Calculated properties

At the LAK level, a (10-10) slab of rhombohedral NaN₃ (t_film = 5.3 Å) shows an electron affinity (EA) of 1.95 eV. At the GGA-PBEsol level, Va_Sc[0] (14-fold site) in Sc₃Pd₄Ag [R-3m] (32-atom host supercell) shows a density of states within about 0.4 eV of the Fermi energy of 0.568 states/eV per atom. At the GGA-PBEsol level, TiMnPtAl [F-43m] shows a cell volume per atom of 13.4 Å³ per atom. At the r²SCAN level, CaMg₂Co₉ [C2/m] shows a density of states within about 0.4 eV of the Fermi energy of 0.792 states/eV per atom, a DOS spin polarization near E_F of -64.69 % and a largest local spin magnetic moment μ_spin of 1.927 μB. At the LDA level, a sheet of WSnS4 [Pmmn] (4 layers) shows a density of states within about 0.2 eV of the Fermi energy of 0.353 states/eV per atom. At the r²SCAN level, a (100) slab of SrLaNiO₄ [I4mm] (t_film = 3.8 Å) shows an average nearest-neighbor distance ⟨d_NN⟩ of 2.067 Å, a film thickness measured between the outermost atomic centers of 2.934 Å and a minimum interatomic distance of 1.900 Å. At the AM05 level, Sc₈BiSb₅ [I-4] shows a density of states within about 0.4 eV of the Fermi energy of 0.974 states/eV per atom. At the rev-vdW-DF2 level, Ta_Se (site 1 of 2) in gamma-GaSe (dopant: Ta, 12.5%) shows a M_tot per cell of 0.958 μB and a largest local spin magnetic moment μ_spin of 0.582 μB.